Formula  Symmetry  Case  Functional  Remark  Result
cubic Sc2O3  Ia-3  interstitial K  hybrid DFT (HSE06)  the carriers may be the host's own; a lower state may be missing; this method missed its lab check on levels  luminescence band width at room temperature for capture of a hole by the defect with charge 0 0.70 eV
cubic rocksalt (B1) Zn0.67Mg0.33O doped with cerium on 4.17% of the cation sites, charge-balanced by vacancies on 4.17% of the cation sites  -  stress-free, one quasi-random Zn28Mg16Ce2O48 cell  HSE06 on r²SCAN+rVV10 geometries  the same calculation in r2SCAN+rVV10 missed its lab check  energy difference from the wurtzite phase, E − E_wurtzite 72.0 meV per formula unit
Si  #227  Be on Si's site at the perfect screw dislocation, Burgers vector 1/2⟨110⟩, line along ⟨110⟩, core structure: glide set, reconstructed with a double period, one defect per 15.4 Å of line  dielectric-dependent r²SCAN hybrid on r²SCAN geometries  the same calculation in r2SCAN missed its lab check  defect–dislocation binding energy at midgap E_F, q = -1 at the core and q = -2 in the bulk, positive for attraction 0.48 eV
the reaction Rh(hfac)(CO)* → Rh(hfac)* + CO* on Rh(100)  -  hfac: hexafluoroacetylacetonate  harmonic transition-state theory on RPBE//rev-vdW-DF2  a bond is so stretched that an adsorbate may be little more than its pieces  base-10 logarithm of the per-site reverse rate constant in s⁻¹ at 300 °C and unit coverages 10.7
initially clean, unterminated 4H-SiC(11-20) after adsorbing 3.7 nm⁻² of I  -  1.07 nm² cell  r²SCAN+rVV10  -  mean QTAIM (Bader) atomic charge in the starting surface, surface Si subsequently bonded to 1 added I 2.76 e; q_Si from Bader analysis, averaged over surface Si with 1 bonded added I, after modification 2.74 e; d_bb(Si–C), mean over intact back bonds, before modification, surface Si bonded to 1 added I 1.796 Å; average backbond length to C after the modification for surface Si bound to 1 of the added I (intact backbonds only) 1.866 Å
*H2O → *OH + *H on CH2CHCH2*-precovered Ir(111), 2.9 CH2CHCH2* nm⁻²  -  1.03 nm² cell  harmonic transition-state theory on RPBE//rev-vdW-DF2  any barrier to entering the layer is left out  log10 of the reactive uptake coefficient at 300 °C, excluding site blocking by the layer -11.1
one palladium atom incorporated on the titanium sublattice of TiSi at 5.1 Å below the Si/Ti-terminated (210) face  -  axes b < c < a  rev-vdW-DF2  -  perpendicular height of palladium measured from the outermost atoms of the clean surface -5.13 Å; Pd offset from the lattice site 0.05 Å; shortest Pd–Si distance 2.51 Å; Pd Bader charge -0.57 e; maximum relaxation distance of any host atom 0.05 Å
rutile SnO2(110) hydroxylated to 4.7 terminal OH and 4.7 bridging OH per nm²  -  C atom (in C4H10Ga; bonded to 2 H, C and Ga; one of 2 alike) of the adsorbed product of the step O-H* + GaEt3 → O-GaEt2* + C2H6, coverage 0.78 per nm²  r²SCAN+rVV10  the product may have lower forms  d_min(C–H) 1.09 Å; longest C-H bond distance 1.10 Å; carbon–carbon bond length 1.53 Å; C–Ga bond length 1.97 Å; vertical position with respect to the top non-H surface atom prior to adsorption 2.0 Å
intermediate of the gas-phase ligand exchange NbCp(CO)4 + AlH3 → NbH(CO)4 + AlH2Cp  -  singlet, with both the old and the new bonds  PBE0-D3(BJ)//ωB97X-D3(BJ)  not checked against measurements  relative enthalpy at 298 K (vs. separated reactants) 22.3 kJ mol⁻¹
inward H transport at the spin-polarized, ferromagnetic Co(0001) surface  -  the most weakly bound atom of an adsorbed layer of 10.5 H atoms/nm² (5 per cell), with the others left on the surface, from its most stable site on the surface to that up to 2.15 Å deep  BEEF-vdW on rescaled rev-vdW-DF2 geometries  not checked against measurements  overall energy barrier without zero-point correction 0.77 eV
glassy Ga2O3  -  O atom (bonded to 3 Ga; 3.73 Å from the defect) at interstitial H (charge -1; as H on metal; nearest metals Ga at 1.6 Å, Ga at 2.8 Å, Ga at 2.9 Å, Ga at 3.0 Å and Ga at 3.2 Å)  DFT (r2SCAN)  not checked against measurements; a learned potential made the glass; usually not the lowest form at this charge; without the cell's charged background, about 0.2 eV higher per unit of positive charge; with the core hole its sign may differ  initial-state contribution to the O 1s binding energy shift from the average over O atoms in the defect-free film 0.09 eV; O 1s binding energy shift in the initial-state approximation, relative to the same atom without the defect -0.03 eV
glassy InGaZnO4  -  In atom (bonded to 6 O; to 5 O without the defect; 3.81 Å from the defect) at an O vacancy holding one H (charge -1; as H on metal; the missing O was bonded to 1 In, 1 Ga and 1 Zn; nearest metals Zn at 1.7 Å, In at 1.9 Å, Ga at 2.3 Å, Ga at 2.6 Å and Ga at 3.1 Å)  LAK on r²SCAN geometries  such values missed their lab check, which had only other elements; a learned potential made the glass; it may ionize in a larger cell; metals trap two of the electrons, and in HSE06 such forms are almost never as stable as charge +1  ¹¹⁵In quadrupolar coupling constant C_Q 204 MHz